According to PBEsol on HSE06 geometries, the F–C complex (F_O–C_O) in monoclinic zirconium dioxide [No. 14] (charge 0, spin 1/2, on the O site with 4 Zr at a mean 2.21 Å and the O site with 3 Zr at a mean 2.09 Å, about C1 symmetry, nucleus: Zr with 5 O at 2.09 to 2.17 Å, 1 F at 2.22 Å and 1 C at 2.24 Å, 2.24 Å from the atom with the most spin) (remark: this charge is never the stable one; the isotropic part lacks core polarization) has a b(⁹¹Zr) (axial hf coupling, A∥ = a + 2b) of -11.2 MHz.